DFT results

Crystal, Symmetry, Method, Result
Sn3Ge8C3, Cm, PBEsol, DOS within ~0.4 eV of EF 0.149 states/eV per atom
rhombohedral La4Cs4SeS3Te4, "R3m, no. 160", PET-OMAD-S (machine-learned potential), atomic volume 37 Å^3/atom